Calculated properties

| crystal | symmetry | case | method | remark | result |
|---|---|---|---|---|---|
| rhombohedral EuOH | #166 | - | PET-OMat-S (machine-learned potential) | without LO-TO splitting | highest zone-center phonon 847 cm⁻¹ |
| orthorhombic HfTiPd2W2 | #44 | ε_[010] = +1.5%, uniaxial | rev-vdW-DF2 | - | theoretical band gap 0.00 eV |
| rhombohedral YPdGe2 | #166 | - | r2SCAN meta-GGA | - | lattice constant a 4.165 Å; lattice constant c 15.37 Å; density 7.349 g/cm³; mean distance to the nearest neighbour 2.653 Å |
| hexagonal LaTi3 | #187 | - | r2SCAN meta-GGA | doubtful | mean Fermi velocity 2.481 10⁵ m/s |
| orthorhombic MgB2C2 | #58 | - | HSE06 hybrid DFT | - | theoretical smallest direct gap 2.634 eV |
| rhombohedral Al2CO | #166 | - | r2SCAN meta-GGA | without LO-TO splitting | highest zone-center phonon 786 cm⁻¹ |
| orthorhombic AgSi | #71 | - | r2SCAN meta-GGA | - | density 6.320 g/cm³; mean distance to the nearest neighbour 2.492 Å; lattice constant a 2.716 Å; lattice constant b 4.206 Å; lattice constant c 12.51 Å; mean distance from the Ag site to its 11 nearest neighbours 2.985 Å |
| orthorhombic Mg3ZnO4 | #47 | -3% [010] uniaxial strain, lateral dimensions fixed | vdW-DF2 | - | theoretical band gap 3.49 eV |